Q: What does LDA on r2SCAN+rVV10 geometries give for a freestanding anatase (I41/amd) TiO2 (101) slab with 6 cation layers (2×1 cell, bare, doped with 1 Ta for Ti and 1 N for O per 39 Å² cell, dopants in the outermost cation layer) (remark: the same calculation in r2SCAN+rVV10 missed its lab check)?
A: The ΔE_seg from the slab center, negative if favorable is -0.325 eV per Ta.

Q: What does r2SCAN+rVV10 give for a free-standing (001) slab of monoclinic (P21/c) Hf0.5Zr0.5O2 with 6 cation layers (Hf and Zr in alternate planes, 2×1 cell, bare, doped with 1 Ta for Hf and 1 N for O per 53 Å² cell, dopants in the outermost cation layer at the face with the lower vacuum level before doping) (remark: this method missed its lab check)?
A: The ΔE_seg from the slab center, negative if favorable is -0.638 eV per Ta.